Co9Sc2Th (space group R-3m, #166) was studied in DFT (r2SCAN), where its crystal density equals 8.46 g cm⁻³, its signed distance to the hull of all other phases (positive above) equals 9 meV atom⁻¹, its energy of cohesion equals 4.88 eV/atom and its DOS(E_F) equals 0.87 per eV per atom.
ordered Mg0.8Hg0.2S (space group R3m, #160) was studied in DFT (r2SCAN), where its enthalpy of formation equals -1.35 eV/atom.